DFT-LDA run on AlIn2GaO6 (space group R3) finished: CBM effective mass = 0.24 m₀